formula & symmetry & case & method & remark & ΔE$_{sub}$ [eV] \\
\hline
AgCuAl6 & Fm-3m & Mn substituting for Cu, 1 in 4 & HSE & doubtful & -0.23 \\
TaS$_2$ & No. 166 & Pt substitutional on Ta, 1 in 8 & HSE & doubtful: it includes the strain energy of another functional's geometry & 3.19 \\
PtAg$_3$ & No. 221 & Cu substitutional on Ag, 1 in 24 & PET-MAD-S 1.6 (machine-learned potential) & - & 0.12 \\
Rh$_7$Pt & No. 225 & Ni substitutional on Pt, 1 in 4 & GGA-PBEsol & - & 0.34 \\
Mg$_{12}$AuIn$_3$ & No. 123 & Tl substitutional on In (site 1 of 2), 1 in 6 & GGA-PBEsol & - & 0.12 \\
SnSi$_2$ & No. 10 & As substitutional on Si (site 2 of 4), 1 in 16 & optB88-vdW & doubtful: it includes the strain energy of another functional's geometry & 0.15 \\
La$_2$W$_3$O$_{12}$ & No. 15 & Ru substitutional on W (4-fold site), 1 in 6 & BLYP & doubtful: it includes the strain energy of another functional's geometry & 6.43 \\
MgLa$_2$Zn$_4$In$_3$ & No. 21 & Ge substitutional on In (4-fold site), 1 in 9 & GGA-PBEsol & - & -0.06 \\
ilmenite LiNbO$_3$ & - & Sn substitutional on Li, 1 in 8 & DFT-LDA & doubtful: it includes the strain energy of another functional's geometry & 4.51 \\
Zn4SSeTe2 & R3m & Cl substituting for Se (site 2 of 2), 1 in 6 & r²SCAN+D3(BJ)+SOC & doubtful: it includes the strain energy of another functional's geometry & 1.36 \\
Y4CSeS2 & P2/m & B substituting for S (site 2 of 2), 1 in 8 & r²SCAN & - & 5.08 \\
Rh$_6$SnSb & No. 225 & As substitutional on Sn, 1 in 4 & PET-OMat-S (machine-learned potential) & - & 0.41 \\